First-principles data

- WHfS4 (P21): PBEsol lowest optical phonon at the zone centre (negative if imaginary) 71.54 cm⁻¹
- SrAg2S2 (P-3m1): PET-MAD-S 1.6 (machine-learned potential) lowest optical phonon at the zone centre (negative if imaginary) 64.74 cm⁻¹